Computed values

Mo$_2$SSe$_2$Te (space group P$\bar{6}$m2), neutral Mo monovacancy (next to 3 Se and 3 Te), 36-site supercell | r2SCAN+rVV10 (remark: doubtful) | total magnetic moment per cell: 0.125 μ_B | maximum local spin moment: 0.037 μ_B
Ca$_2$MnN$_4$W (space group Pmn2$_1$), neutral N monovacancy (site 2 of 3), 32-site supercell | r2SCAN+rVV10 | total magnetic moment per cell: 1 μ_B | maximum local spin moment: 4.058 μ_B
GdBiO3 (space group Cm), N substituting for O (site 4 of 4), 8.33% N | r²SCAN | total magnetic moment per cell: 29 μ_B | maximum local spin moment: 6.912 μ_B
copper molybdate-III, Ru substitutional on Mo, 1 out of 4 | r2SCAN+rVV10 (remark: not the ground state; doubtful: the run may have ended in a false, metastable or unconverged electronic or spin state) | total magnetic moment per cell: 5.926 μ_B | maximum local spin moment: 0.937 μ_B
cadmium cyanamide (CdCN$_2$) (space group R$\bar{3}$m), Ir substitutional on Cd, 1 out of 8 | PBEsol+SOC (remark: doubtful) | total magnetic moment per cell: 0.191 μ_B | maximum local spin moment: 0.047 μ_B
In$_2$SSe$_2$, As substitutional on Se (site 1 of 2) in a sheet, 1 out of 8 | LDA | total magnetic moment per cell: 1 μ_B | maximum local spin moment: 0.292 μ_B
Ga2Al5N7 (space group R3m), C substituting for N (site 1 of 7), 14.3% C | r2SCAN+rVV10 (remark: doubtful) | total magnetic moment per cell: 0.235 μ_B | maximum local spin moment: 0.122 μ_B
MgAl2O4 (space group I41/amd), Te substituting for Al, 1 in 8 | TASK | total magnetic moment per cell: 0.994 μ_B | maximum local spin moment: 0.423 μ_B
CdMgTe$_2$ (space group Pmm2), Bi substitutional on Te (site 6 of 6), Bi doping level: 16.7% | LDA (remark: doubtful) | total magnetic moment per cell: 0.275 μ_B | maximum local spin moment: 0.074 μ_B
I$_6$In$_2$KY (space group R3), S substitutional on I (2-fold site), 1 out of 18 | r²SCAN | total magnetic moment per cell: 1 μ_B | maximum local spin moment: 0.241 μ_B
orthorhombic molybdenum trioxide, Ge substitutional on O (site 1 of 3), Ge doping level: 8.33% | rVV10 (remark: doubtful) | total magnetic moment per cell: 0.248 μ_B | maximum local spin moment: 0.082 μ_B
Br$_5$Cs$_2$Li$_3$ (space group C2/m), S substitutional on Br (4-fold site), 1 out of 15 | LDA | total magnetic moment per cell: 1 μ_B | maximum local spin moment: 0.414 μ_B
AgMgP (space group F$\bar{4}$3m), neutral antisite P on the Mg sublattice, 24-site supercell | WC (remark: doubtful) | total magnetic moment per cell: 0.298 μ_B | maximum local spin moment: 0.094 μ_B
Mo$_5$S$_7$SeTe$_2$, I substitutional on Te (site 2 of 2) in a sheet, I doping level: 16.7% | r²SCAN | total magnetic moment per cell: 1 μ_B | maximum local spin moment: 0.581 μ_B
potassium manganese fluoride (KMnF$_3$) (space group I4/mcm), Cr substitutional on Mn, 1 out of 8 | AM05 | total magnetic moment per cell: 1 μ_B | maximum local spin moment: 4.519 μ_B
GeI2 (space group R-3m), neutral I interstitial, 36-atom cell | LDA (remark: doubtful) | total magnetic moment per cell: 0.105 μ_B | maximum local spin moment: 0.047 μ_B
zinc selenite (ZnSeO$_3$) (space group Pnma), P substitutional on O (1-fold site), P doping level: 8.33% | r²SCAN | total magnetic moment per cell: 1 μ_B | maximum local spin moment: 0.418 μ_B
Sr2SnSe4 (space group Ama2), P substituting for Se (4-fold site), 1 in 16 | PBEsol | total magnetic moment per cell: 1 μ_B | maximum local spin moment: 0.251 μ_B
monoclinic manganese metagermanate, Sb substitutional on Ge, 1 out of 8 | optB88-vdW (remark: not the ground state) | total magnetic moment per cell: 39 μ_B | maximum local spin moment: 4.556 μ_B
tetracalcium trialuminate (Ca$_4$Al$_6$O$_{13}$) (space group I$\bar{4}$3m), H substitutional on O (3-fold site), 1 out of 26 | optB86b-vdW (remark: doubtful) | total magnetic moment per cell: 0.405 μ_B | maximum local spin moment: 0.014 μ_B
BrI$_4$Na$_5$ (space group I4/mmm), Se substitutional on I (site 2 of 2), 1 out of 12 | PBEsol | total magnetic moment per cell: 1 μ_B | maximum local spin moment: 0.618 μ_B
Ba$_4$BrFN$_2$ (space group R$\bar{3}$m), Ge substitutional on N, 1 out of 8 | PBEsol | total magnetic moment per cell: 1 μ_B | maximum local spin moment: 0.448 μ_B
chalcopyrite ZnGeAs2 (space group I-42d), Ni substituting for Zn, 6.25% Ni | PBEsol (remark: doubtful: the moment doesn't fit the electron count, so bands are partly filled on this k-mesh) | total magnetic moment per cell: 0.713 μ_B | maximum local spin moment: 0.272 μ_B
VPO4F (space group C2/c), neutral V vacancy, 28-atom cell | TM | total magnetic moment per cell: 0.999 μ_B | maximum local spin moment: 0.266 μ_B
Ag$_2$Ba$_2$Se$_5$Th (space group C2/m), La substitutional on Ba, 1 out of 6 | r²SCAN (remark: doubtful) | total magnetic moment per cell: 0.500 μ_B | maximum local spin moment: 0.075 μ_B
Rh2O3(II)-type ferric oxide (space group Pbcn), Mn substitutional on Fe, 1 out of 16 | r2SCAN+rVV10 | total magnetic moment per cell: 77 μ_B | maximum local spin moment: 4.053 μ_B
Ga$_2$SSe, Bi substitutional on Se in a sheet, 1 out of 8 | MS0 (remark: doubtful: the moment doesn't fit the electron count, so bands are partly filled on this k-mesh) | total magnetic moment per cell: 0.556 μ_B | maximum local spin moment: 0.139 μ_B
Ca2MnI6, Te substituting for I in a sheet, 1 in 24 | r²SCAN | total magnetic moment per cell: 19 μ_B | maximum local spin moment: 4.662 μ_B
mercury(II) molybdate (HgMoO$_4$) (space group C2/c), neutral antisite Mo on the Hg sublattice, 24-site supercell | PBEsol (remark: doubtful: the moment doesn't fit the electron count, so bands are partly filled on this k-mesh) | total magnetic moment per cell: 2.356 μ_B | maximum local spin moment: 1.023 μ_B
wurtz-stannite AgCd$_2$GaS$_4$, Cu substitutional on Cd, 1 out of 8 | PBEsol (remark: doubtful) | total magnetic moment per cell: 0.212 μ_B | maximum local spin moment: 0.057 μ_B
CoCuNiO$_4$ (space group Imma), neutral Co monovacancy, 28-site supercell | PBEsol (remark: doubtful) | total magnetic moment per cell: 2.962 μ_B
palmierite-type strontium orthovanadate, Br substitutional on O (2-fold site), 1 out of 16 | HSE06 | total magnetic moment per cell: 1 μ_B | maximum local spin moment: 0.927 μ_B